Computed values

B3LYP predicts that Zn5HgSe3Te3 (P3m1) (+4.5% shear strain between [11-20] and [1-100]) has a calculated energy band gap of 1.33 eV.
SevenNet-l3i5+D3(BJ) (machine-learned potential) predicts that AlGaTe2 (Cm) has a cell volume per atom of 30.6 A^3/atom.
PBEsol gives MgSe (No. 160) a harmonic mean of the directional hole effective masses of 0.528 m_e.
PET-OMat-S (machine-learned potential) gives AlC2PbTi4 (No. 187) a minimum optical phonon frequency ω_min at the Γ point (imaginary modes negative) of 64.70 cm^-1.